Simulation summary

crystal, space group, system, functional, remark, formation energy with Fermi level in mid gap [eV]
pyrite-type platinum diphosphide, -, "substitutional C impurity at the P site, at the defect's most favorable μ limit", r2SCAN with HSE06 band edges, further charges may be stable, 2.41
Ba2ScSbO6, Fm-3m, "substitutional F impurity at the O site, at the defect's most favorable μ limit", r2SCAN with HSE06 band edges, -, 0.66